Calculated properties

formula  space group  case  method  work function [eV]
WO2 (tungsten dioxide)  -  (110) slab, ca. 10 Å thick, outermost oxygen exchanged for sulfur  LDA  5.0
Ag (silver)  -  (111) slab, ca. 10 Å thick, outermost silver exchanged for aluminum  r²SCAN  4.3
ordered Zr0.2Ti0.8N  C2/m, #12  (100) facet, film thickness 13.1 Å  GGA-PBEsol  3.8
Sr2CuO3 (distrontium cuprate)  Immm, #71  (001) facet, film thickness 12.7 Å  r²SCAN  2.2